r²SCAN predicts that Ti3TaSn2 (Cmmm) has a net spin magnetic moment including spin–orbit interaction of 0.73 μB per formula unit.